Simulation summary

[r²SCAN with HSE06 band edges] CuBSeS (Cc), Se on B's site: unpaired-spin count for q = +1 = 0.00, unpaired-spin count for q = 0 = 1, unpaired-spin count for q = -1 = 0.00, unpaired-spin count for q = -2 = 1
[r²SCAN with HSE06 band edges] RuMo2Se4 (P-1, triclinic), substitutional N on the Se site, on the 2i (0.37, 0.63, 0.27) site (remark: further charges may be stable): PL band width W(300 K) for electron capture by the 0 state = 0.17 eV